Computed values

Crystal	Symmetry	Method	Result
PuCaO2I	P21/m, No. 11	r2SCAN shifted to the HSE06 gap	refractive index extrapolated to infinite wavelength 1.96; optical dielectric constant 3.84; refractive index n (λ = 589 nm) 2.02; Δn (long-wavelength limit) 0.065; Δn at 589 nm 0.104; Vd 17
InSiP3	Pnma, No. 62	r2SCAN shifted to the HSE06 gap	refractive index extrapolated to infinite wavelength 3.56; optical dielectric constant 12.7; refractive index n (λ = 589 nm) 4.32; Δn (long-wavelength limit) 0.194; Δn at 589 nm 0.367; direct absorption onset at α = 1 μm⁻¹ 1.52 eV